Calculated properties

La3Si2N3O4 (Immm, no. 71) / PET-OMAD-S (machine-learned potential) / minimum optical phonon frequency ω_min at the Γ point (imaginary modes negative) 99.07 cm-1
CrSBr, sheet, -2.4% uniaxial strain in its plane, at right angles to a shortest lattice vector / PBE / IP 5.80 eV
CuTa (R-3m, no. 166) / PBEsol / N(E) within ~0.2 eV of E_F 0.761 states/eV per atom / mean magnitude of the group velocity on the Fermi surface 5.419 10⁵ m/s
ordered Au2Sn0.5Si0.5Sb2 (Amm2, no. 38) / PBE (remark: doubtful: it includes the strain energy of another functional's geometry) / formation energy 0.14 eV atom⁻¹